Calculated properties

- Ba2LaNbO6 (space group C2/m), point defect Ti_La, 1 in 4: DFT (r2SCAN) total magnetization of the cell 1 μ_B, maximum local spin moment 0.495 μ_B
- CuSbS2 (space group Pnma), P substituting for S (3-fold site), 1 in 16: DFT-PBEsol (remark: doubtful: the moment doesn't fit the electron count, so bands are partly filled on this k-mesh) total magnetization of the cell 0.531 μ_B, maximum local spin moment 0.049 μ_B
- manganese sulfide (space group R-3m), neutral point defect S_i, 28-atom cell: DFT (r2SCAN) total magnetization of the cell 0.000 μ_B, maximum local spin moment 4.225 μ_B
- Ba2H3NO6 (space group P-62m), point defect K_Ba, 1 in 4: DFT-PBEsol total magnetization of the cell 0.999 μ_B, maximum local spin moment 0.124 μ_B
- NaCuO2 (space group C2/m), F substituting for O, 8.33% F: revTPSS total magnetization of the cell 0.994 μ_B, maximum local spin moment 0.291 μ_B
- ordered W0.25Mo0.75STe (space group P3m1), point defect Re_Mo (site 1 of 3), 1 in 9: DFT (LDA) (remark: doubtful) total magnetization of the cell 0.369 μ_B, maximum local spin moment 0.084 μ_B
- ordered Ge2.5Si0.5N4 (space group Pm), point defect Ga_Ge (site 1 of 5), 1 in 10: DFT-PBEsol (remark: doubtful) total magnetization of the cell 0.017 μ_B, maximum local spin moment 0.133 μ_B
- ScBi2FeO6 (space group R3), point defect Sn_Fe, 1 in 4: DFT-PBEsol (remark: not the ground state) total magnetization of the cell 14 μ_B, maximum local spin moment 3.556 μ_B
- CsKHCl (space group P4mm), neutral point defect V_H, 32-atom cell: DFT-PBEsol total magnetization of the cell 1 μ_B, maximum local spin moment 0.016 μ_B
- α-silicon nitride (space group P31c), point defect Ga_Si (site 1 of 2), 1 in 12: PBE+D3(BJ) (remark: doubtful) total magnetization of the cell 0.489 μ_B, maximum local spin moment 0.054 μ_B
- TiV2MoO10 (space group P4mm), point defect Cl_O (next to 1 V), 5% Cl: DFT-PBE (remark: doubtful: the moment doesn't fit the electron count, so bands are partly filled on this k-mesh) total magnetization of the cell 0.606 μ_B, maximum local spin moment 0.071 μ_B
- ordered Ge0.25Si0.75 (space group P2/m), neutral point defect V_Si (next to 2 Ge and 2 Si), 32-atom cell: DFT (LDA) (remark: doubtful: the moment doesn't fit the electron count, so bands are partly filled on this k-mesh) total magnetization of the cell 0.503 μ_B, maximum local spin moment 0.229 μ_B
- M'-YTaO4 (space group P2/c), neutral Ta vacancy, 24-atom cell: DFT-PBE total magnetization of the cell 5 μ_B, maximum local spin moment 1.024 μ_B
- Zn2VAsO7 (space group Cm), point defect Br_O (site 3 of 5), 1 in 21: DFT-PBE total magnetization of the cell 1 μ_B, maximum local spin moment 1.021 μ_B
- demicheleite-(Cl) (bismuth sulfochloride), point defect Sb_S, 1 in 8: r2SCAN+D3(BJ) total magnetization of the cell 1 μ_B, maximum local spin moment 0.164 μ_B
- hafnium silicate (space group P21), point defect Fe_Si (site 1 of 2), 1 in 4: DFT-PBEsol total magnetization of the cell 4 μ_B, maximum local spin moment 2.673 μ_B